According to r2SCAN+U+rVV10, cubic VICl (P2_13, no. 198) has a computed lowest direct bandgap of 2.33 eV. At the DFT-PBE level, cubic SnFe3C (Pm-3m, no. 221) shows a heat of formation of 0.05 eV/atom.